Computed values

CoNi3Pd2 (P2/m, no. 10)
functional: EAM (force field)
bulk modulus: 156 GPa

ScCu4In (F-43m, no. 216)
functional: PET-OMAD-S (machine-learned potential)
bulk modulus: 120 GPa

ordered AlTe0.75S0.25 (Cm, no. 8)
functional: HSE06+D3(BJ)
bulk modulus: 31 GPa

Al3As2Sb (P3m1, no. 156)
functional: PET-MAD-S 1.6 (machine-learned potential)
bulk modulus: 62 GPa

CoCuAu8 (Cmmm, no. 65)
functional: PET-OMat-S (machine-learned potential)
remark: not the ground state; doubtful: it relaxed to a cell whose proportions differ from the given one's by over 8%
bulk modulus: 134 GPa

Ti4PdPt3Ge4 (P-43m, no. 215)
functional: PET-OMat-S (machine-learned potential)
bulk modulus: 151 GPa

ordered Cd0.5Hg0.5S (I-42d, no. 122)
functional: DFT (PBEsol)
bulk modulus: 61 GPa

Zr3NbN4 (Pm-3m, no. 221)
functional: DFT (PBEsol)
bulk modulus: 284 GPa

Nb2Ta2CN3 (Pm, no. 6)
functional: SevenNet-l3i5 (machine-learned potential)
bulk modulus: 330 GPa

NiGeO3 (R3c, no. 161)
functional: PET-OMat-S (machine-learned potential)
remark: not the ground state
bulk modulus: 187 GPa

Ni2CuAl (P4/mmm, no. 123)
functional: DFT (PBEsol)
bulk modulus: 189 GPa

Ge5Sb3 (Pm-3m)
functional: vdW-DF
bulk modulus: 50 GPa

La10CuAu (I4/mmm, no. 139)
functional: SevenNet-l3i5 (machine-learned potential)
remark: doubtful: it relaxed to a cell whose proportions differ from the given one's by over 8%
bulk modulus: 31 GPa

BaYSb (P4/nmm, no. 129)
functional: DFT (PBEsol)
bulk modulus: 31 GPa

InGeTe3 (P-31m, no. 162)
functional: HSE06+D3(BJ)
bulk modulus: 35 GPa

CuZnVO4 (Cmcm, no. 63)
functional: DFT (PBEsol)
bulk modulus: 143 GPa

ordered Mg0.75Hg0.25O (P3m1, no. 156)
functional: DFT (PBEsol)
bulk modulus: 111 GPa

TiPtAl2 (Fm-3m, no. 225)
functional: DFT (PBEsol)
bulk modulus: 153 GPa

AuGaTe2 (I-42d, no. 122)
functional: BEEF-vdW
bulk modulus: 42 GPa

Sc2ZnAl (P4/mmm, no. 123)
functional: hybrid DFT (HSE06)
bulk modulus: 80 GPa

V4GaSnC2 (P-6m2)
functional: HSE12
bulk modulus: 193 GPa

Sc4AsSe3 (Cmmm)
functional: DFT (PBEsol)
bulk modulus: 89 GPa

ordered Na0.5Li1.5Se (P-4m2, no. 115)
functional: DFT (PBEsol)
bulk modulus: 33 GPa

ZrTiZn4 (Pmmm)
functional: DFT (PBEsol)
bulk modulus: 113 GPa

In3Al3N5Sb (Cm, no. 8)
functional: PET-OMAD-S (machine-learned potential)
bulk modulus: 118 GPa

Cu2MgSiTe4 (I-42m, no. 121)
functional: DFT (PBEsol)
bulk modulus: 54 GPa

ordered Hf0.5Zr0.5B2 (Immm, no. 71)
functional: MACE-MPA-0 (machine-learned potential)
bulk modulus: 249 GPa

ordered Ca2SnSe3.5S0.5 (Pm, no. 6)
functional: DFT (PBEsol)
bulk modulus: 50 GPa

ZrHfZn4 (F-43m)
functional: MACE-MPA-0 (machine-learned potential)
bulk modulus: 101 GPa

CaMgFe4O6 (C2/m, no. 12)
functional: DFT (r2SCAN)
remark: doubtful: the cell is unstable against strain in DFT
bulk modulus: 156 GPa

CaPd5 (P6/mmm)
functional: DFT (PBEsol)
bulk modulus: 138 GPa

Cs2MoOF5 (I4mm, no. 107)
functional: DFT (PBEsol)
bulk modulus: 15 GPa